Computed values

Q: What does optB88-vdW give for tetragonal MgHfYAg in P4mm, #99?
A: The calculated VBM–CBM gap is 0.0 eV.

Task: estimate the HISS result for trigonal ErAlSi2 in P-3m1, #164.
Answer: calculated VBM–CBM gap 0.0 eV